Formula; System; Theory; Remark; ε_occ(H) − E_CBM, q = -1 [eV]
interstitial H in amorphous In-Sn-O with an In/Sn atomic ratio of 1/1; mean over 3 sites with 2 In around the site; HSE06; "a learned potential made the glass; probably too shallow; leaves out levels buried in the valence band"; -1.64
interstitial H in amorphous In-Hf oxide (In:Hf = 5:1); mean over sites; DD-PBE0; "a learned potential made the glass; leaves out levels buried in the valence band, so may be too shallow"; -2.66